Calculated properties

compound; space group; functional; remark; energy of mixing from In4GaN5 and In4GaAs5 in the I4/m structure [meV/atom]
In4GaAs3N2; C2/m; LDA; doubtful: it includes the strain energy of another functional's geometry; 199.6